Computed values

In6Sb3Te2Se (space group C2/m) was studied in LDA, where its DOS near EF (about ±0.4 eV) equals 0.396 states/eV per atom. Within optB86b-vdW, Ce2Fe3CoP4 (space group C222) (remark: doubtful) is found to have a DOS near EF (about ±0.4 eV) of 1.743 states/eV per atom. ordered PdIn0.5Ga0.5Sn (space group P-4m2, #115) was studied in HSE06, where its DOS near EF (about ±0.4 eV) equals 0.324 states/eV per atom, its ω_max(Γ) of the simulation cell equals 184.5 cm-1 and its energy relative to the composition-weighted average of PdInSn and PdGaSn in their F-43m forms equals 7.216 meV atom⁻¹. Within PBEsol, ScSe2 (space group C2/m, #12) is found to have a DOS near EF (about ±0.4 eV) of 0.334 states/eV per atom and an ω_max(Γ) of the simulation cell of 270.2 cm-1. Cu3Sn (space group Immm) was studied in r2SCAN, where its DOS near EF (about ±0.4 eV) equals 0.237 states/eV per atom. Within r²SCAN+SOC, NbTiSi4C6 (space group Pmm2, #25) is found to have a DOS near EF (about ±0.4 eV) of 0.199 states/eV per atom. Within BEEF-vdW, PbSi7C2Ge6 (space group Imm2, #44) (-0.8% [001] uniaxial strain) is found to have a DOS near EF (about ±0.4 eV) of 0.210 states/eV per atom. Within PBEsol, Heusler AlRu2Ti (space group Fm-3m, #225) is found to have a DOS near EF (about ±0.4 eV) of 0.813 states/eV per atom and an ω_max(Γ) of the simulation cell of 331.5 cm-1. Within LDA, ZnCa (space group P4/mmm, #123) (in the EuZn lattice) is found to have a DOS near EF (about ±0.4 eV) of 0.686 states/eV per atom. Within r²SCAN+SOC, AuPdSc (space group I4mm, #107) is found to have a DOS near EF (about ±0.4 eV) of 0.490 states/eV per atom. Within r²SCAN+rVV10, Sn3Hg2PbS6 (space group P-31m) is found to have a DOS near EF (about ±0.4 eV) of 0.254 states/eV per atom. Within PBEsol, Mo2SrSi2C (space group P4/mmm, #123) is found to have a DOS near EF (about ±0.4 eV) of 0.465 states/eV per atom. Within MS1, Nb2Rh4ZnHg (space group Cmmm) is found to have a DOS near EF (about ±0.4 eV) of 0.383 states/eV per atom. W2VNbZr2 (space group C2/m, #12) was studied in PBEsol, where its DOS near EF (about ±0.4 eV) equals 1.114 states/eV per atom, its ω_max(Γ) of the simulation cell equals 316.2 cm-1 and its energy relative to the composition-weighted average of ZrNbW and ZrVW in their Imma forms equals 6.3 meV atom⁻¹. Within PBEsol, Ni2Lu3O6 (space group I4/mmm, #139) is found to have a DOS near EF (about ±0.4 eV) of 0.281 states/eV per atom, an elastic constant C11 of 375.6 GPa, an elastic constant C12 of 176.9 GPa, an elastic constant C13 of 66.05 GPa, an elastic constant C33 of 282.1 GPa and an elastic constant C44 of -7.23 GPa. Zn3Ca2SrBa6 (space group Cmm2, #35) ((001) plane strained biaxially by +1.5%) was studied in PBEsol, where its DOS near EF (about ±0.4 eV) equals 1.186 states/eV per atom and its average in-plane normal stress (+ tensile, − compressive) equals 0.470 GPa.